First-principles data

compound & space group & system & method & conduction-band effective mass [m_0] \\
\hline
tetragonal InAl2PAs2 & I-4m2, no. 119 & (001) biaxial strain, ε = -0.75% & LDA & 0.12 \\